DFT results

- ErCuPb (P63mc): SevenNet-0 (machine-learned potential) heat of formation -0.4 eV/atom
- monoclinic Sr5SnSe6 (C2/m, #12), (010) facet, 13.1 Å film: r2SCAN meta-GGA CBM depth below vacuum 1.5 eV
- rhombohedral InAl5N4As2 (R3, #146), point defect Zn_Al (site 2 of 3), 1 in 10: DD-RSH-CAM calculated HOMO-LUMO gap 0.000 eV, maximum atom-resolved spin moment 0.201 Bohr magnetons
- MoPd3 (I4/mmm), neutral Mo-on-Pd antisite (site 2 of 2), 36-atom cell, Mo-rich: mBEEF (remark: doubtful: it includes the strain energy of another functional's geometry) defect formation energy 0.5 eV